Calculated properties

InLaOSe2 (P4/nmm), (100) face, 6.1-Å-thick slab / r2SCAN / ionisation energy: 4.38 eV
TiSnS3Se (P3m1), neutral S vacancy (site 2 of 6), 36-atom cell / r2SCAN+D3(BJ) / average outward displacement of the defect's nearest neighbors: 0.010 Å / maximum host-atom displacement: 0.677 Å
AgBiSF2 (Cmcm) / HSE03 / theoretical electronic band gap: 3.05 eV
CoPt4Ni (P4/mmm), (110) surface, 3.8 Å film / PBEsol / mean distance to the closest neighbouring atom: 2.491 Å / separation of the film's two opposite outermost atomic planes: 1.869 Å / closest atom–atom distance: 2.462 Å
Mg2Sc2RhAg3 (I4/mmm) / PET-MAD-S 1.6 (machine-learned potential) / arithmetic mean of the Voigt and Reuss shear moduli: 32.61 GPa / Hill-averaged Young's modulus: 86.43 GPa / highest Γ-point phonon frequency of the simulation cell: 293.1 cm⁻¹ / E_mix (ref. Sc4RhAg3 and Mg4RhAg3, both P4/mmm): -16.85 meV per atom / polycrystalline Poisson's ratio ν (Hill average): 0.325 / longitudinal wave velocity of the polycrystalline aggregate: 4.405 km s⁻¹
Nb8Mn (I4/mmm), (100) surface, 9.7 Å film / HSE06 (remark: doubtful: it includes the strain energy of another functional's geometry) / γ_surf: 2.46 J/m2
nickel aluminum sulfide NiAlS2 (I-42d), (110) face, 7.3-Å-thick slab / mBEEF (remark: doubtful: it includes the strain energy of another functional's geometry) / γ_surf: 0.28 J/m2
radium zirconium oxide Ra2ZrO4 (I4/mmm) / HSE06 / theoretical minimum direct band gap: 4.760 eV
Ir-Rh compound Ir7Rh2 (P-31m), (11-20) face, 9.4-Å-thick slab / PBEsol / γ_surf: 3.12 J/m2
Sc-Ru-Pd compound Sc5RuPd4 (P4/mmm), (110) face, 4.6-Å-thick slab / HSE03 / density of states within about 0.2 eV of the Fermi energy: 0.594 states/eV per atom
KRbH2I4 (I422) / HSE06 / heat of formation: -0.87 eV atom⁻¹
magnesium vanadium oxide Mg5VO6 (C2/m), (010) face, 4.5-Å-thick slab / PBEsol (remark: doubtful) / WF: 3.07 eV
tantalum niobium gallium nitride Ta2NbGaN (Cmc2_1) / r2SCAN / avg. distance from Nb to its 2 NNs: 2.234 Å
tin silicide Sn3Si11 (I-4m2), neutral silicon vacancy (site 6 of 6), supercell of 28 atoms / HSE06 / theoretical gap between the highest occupied and lowest unoccupied levels: 0.000 eV
In5AsSb4 (R-3m), (11-20) surface, 6.3 Å film / HSE12s / WF: 4.13 eV
Ni-Cu-Al compound Ni2CuAl4 (R-3m) / rev-vdW-DF2 (remark: doubtful: it includes the strain energy of another functional's geometry) / heat of formation: -0.48 eV atom⁻¹
Ag-Cu-In compound AgCu3In (P-1), (001) face, 6.1-Å-thick slab / LDA / WF: 4.36 eV
osmium silicide OsSi (Pm-3m), substitutional copper impurity at the osmium site, 1-in-16 replacement / r2SCAN / density of states within about 0.4 eV of the Fermi energy: 0.195 states/eV per atom
LaPdSi2 (Cmcm) / r2SCAN / heat of formation: -0.90 eV atom⁻¹
cadmium mercury sulfide Cd3HgS4 (P1), neutral cadmium vacancy (site 4 of 6), supercell of 32 atoms / PBEsol / theoretical largest gap near EF: 0.774 eV / theoretical gap between the highest occupied and lowest unoccupied levels: 0.000 eV
InB4PSb4 (I-4) / HSE06 / theoretical largest gap near EF: 1.275 eV / theoretical gap between the highest occupied and lowest unoccupied levels: 1.275 eV
Ca-Ir-In-Sn compound Ca2Ir2InSn3 (Cm), (010) face, 4.3-Å-thick slab / HSE12s (remark: doubtful: it includes the strain energy of another functional's geometry) / γ_surf: 1.03 J/m2
Mg-La-Pd compound Mg2LaPd (Cmcm), (110) face, 11.9-Å-thick slab / r2SCAN+SOC / density of states within about 0.2 eV of the Fermi energy: 0.727 states/eV per atom
Mg-Pd-Zn compound MgPd5Zn2 (I4/mmm) / r2SCAN / lattice parameter a: 4.111 Å / lattice parameter c: 13.81 Å / density: 9.778 g/cm^3 / mean distance to the closest neighbouring atom: 2.638 Å / closest atom–atom distance: 2.591 Å